DFT results

## β-GaAlO3 (C2/m), +1.2% biaxial strain in the (010) plane
DFT (PBE) results
cell volume per atom: 10.6 Å³ per atom

## CoIO4 (Pnma)
PBE+U results
largest atomic spin magnetic moment: 2.920 μB

## monoclinic Ge1 Hf1 O8 Si2 (Pm, monoclinic)
DFT (PBEsol) results
directionally averaged hole effective mass (harmonic mean): 1.610 m0

## CdCl2-type NiCl₂, +2% (0001) biaxial strain, out-of-plane dimension fixed
hybrid DFT (HSE06) results
net magnetic moment μ: 0.67 Bohr magnetons per atom